As measured, Fe (bct, I4/mmm) has a saturation moment per atom of 2.2 μB (40 K, 0.8 nm film on MgO(001), Au capped, polarised neutron reflection).
Q: What does DFT-LDA give for Fe (space group I4/mmm, #139) (uniaxial [001] strain of +2.4%)?
A: The magnetic moment is 0.00 μ_B/atom.

Q: What does SevenNet-l3i5 (machine-learned potential) give for SrPbSnTiO₆ (space group I4̄, #82) (remark: without LO-TO splitting)?
A: The ω_max(Γ) is 742 cm⁻¹.

Task: estimate the GLLB-SC result for Pb6SeTe5 (space group C2/m) (+2.4% biaxial strain in the (100) plane, other dimensions held) (remark: doubtful).
Answer: hole effective mass (harmonic mean over directions) 0.184 mₑ

Task: estimate the GGA-PBE result for OII-HfO₂ (at a pressure of 3 GPa).
Answer: hole effective mass (harmonic mean over directions) 1.040 mₑ